## CsRb2MnO4 [I-42m], at 1.5 GPa
PET-OMat-S (machine-learned potential) results
mean atomic volume: 21.5 A^3/atom

## Ag-Cu-Sn compound Ag$_8$CuSn$_3$ [No. 156], under 2 GPa
rVV10 results
mean atomic volume: 19.8 A^3/atom